- (111) double perovskite strontium yttrium niobate surface: r2SCAN surface energy 1.2 J/m2
- (100) cotunnite-type strontium hydride surface: r2SCAN+rVV10 surface energy 0.6 J/m2
- (201) TiNiSi-type LaPdSn surface: PBEsol surface energy 1.1 J/m2
- (21$\bar{3}$0) hexagonal Zr$_{6}$FeGa$_{2}$ surface (P$\bar{6}$2m): r2SCAN surface energy 1.8 J/m2
- (211) chalcopyrite lithium indium diselenide surface: r2SCAN+rVV10 surface energy 0.7 J/m2
- HoY7O12 (I212121), (110) surface: r2SCAN surface energy 1.4 J/m2
- CaLaMgTaO6 (P21), (001) surface: r2SCAN surface energy 1.4 J/m2
- Hf3RhO (Cmcm), (010) surface: r2SCAN surface energy 1.5 J/m2
- (10$\bar{1}$) monoclinic LaNb$_{2}$O$_{6}$ surface (C2/m): r2SCAN (remark: perhaps lowered by a distortion) surface energy 0.7 J/m2
- (10$\bar{1}$1) hexagonal Mg$_{5}$Rh$_{2}$ surface (P6$_{3}$/mmc): PBEsol surface energy 1.2 J/m2
- (041) orthorhombic SrPd$_{4}$As$_{2}$ surface (Cmmm): r2SCAN (remark: perhaps lowered by a distortion) surface energy 0.9 J/m2
- (11$\bar{2}$0) hexagonal LuNi$_{5}$ surface (P6/mmm): r2SCAN surface energy 2.2 J/m2
- (103) tetragonal ordered AlSb$_{0.5}$As$_{0.5}$ surface (I$\bar{4}$2d): r2SCAN+rVV10 surface energy 1.0 J/m2
- (0001) hexagonal CaNi$_{2}$Si surface (P6$_{3}$/mmc), no spin: r2SCAN surface energy 1.2 J/m2
- (11$\bar{1}$) monoclinic thulium tantalate surface (P2/c): r2SCAN+rVV10 surface energy 1.2 J/m2
- (114) tetragonal TaMn$_{3}$Ni$_{12}$ surface (P4/mmm): r2SCAN surface energy 2.3 J/m2
- (11$\bar{2}$) monoclinic La$_{5}$Pt$_{2}$O$_{12}$ surface (C2/m): r2SCAN surface energy 0.9 J/m2
- (100) orthorhombic Nb$_{2}$Ni$_{3}$Se$_{8}$ surface (Pbam), no spin: r2SCAN surface energy 0.2 J/m2
- (411) cubic molybdenum antimonide surface (Im$\bar{3}$m): r2SCAN surface energy 0.9 J/m2
- (10$\bar{1}$) monoclinic Li$_{2}$Ba$_{2}$ThS$_{5}$ surface (C2/m): r2SCAN+rVV10 surface energy 0.5 J/m2
- Zn2Ti3O8 (P63mc), (11-22) surface: r2SCAN+U surface energy 1.2 J/m2
- (211) cubic Cu$_{3}$TiTe$_{4}$ surface (P$\bar{4}$3m): PBEsol surface energy 0.6 J/m2
- HfSnTe4 (Cmc21, orthorhombic), (021) surface: r2SCAN+rVV10 surface energy 0.3 J/m2
- SrLaMgTaO6 (Pc), (11-3) surface: r2SCAN+rVV10 surface energy 1.6 J/m2
- (010) orthorhombic ordered CdTe$_{0.75}$S$_{0.25}$ surface (Pmm2): r2SCAN+rVV10 surface energy 0.4 J/m2
- (0001) hexagonal MnAl$_{2}$Si surface (P6$_{3}$/mmc): r2SCAN surface energy 1.6 J/m2
- (110) tetragonal In$_{4}$As$_{3}$Te surface (I$\bar{4}$2m): r2SCAN+rVV10 surface energy 0.4 J/m2
- (100) monoclinic La$_{3}$RhPd surface (P2$_{1}$/c): r2SCAN surface energy 0.8 J/m2
- (100) monoclinic BaCaCoN$_{2}$ surface (C2/m): r2SCAN surface energy 0.6 J/m2
- (110) orthorhombic Hf$_{2}$ZrO surface (Cmmm): r2SCAN surface energy 2.1 J/m2
- YAgIn2 (I4/mmm), (105) surface: r2SCAN (remark: perhaps lowered by a distortion) surface energy 1.0 J/m2
- CuAl3As2Se2 (P-4m2), (001) surface: r2SCAN (remark: may be polar) surface energy 1.1 J/m2